DFT results

Compound	Case	Theory	Remark	Initial-state O 1s binding-energy shift (relative to its element's mean in the defect-free film) [eV]	Initial-state O 1s binding-energy shift (relative to the same atom without the defect) [eV]
a-InGaZnO₄ model prepared by cooling at 3 K/ps	O atom (bonded to 1 In, 1 Ga and 1 Zn; 3.65 Å from the defect) at an O vacancy (charge 0; the missing O was bonded to 1 In, 1 Ga and 1 Zn; nearest metals Ga at 1.5 Å, Zn at 1.8 Å, In at 1.8 Å, In at 3.4 Å and Zn at 3.4 Å)	r²SCAN	not checked against measurements; a learned potential made the glass; with the core hole its sign may differ	-0.51	0.03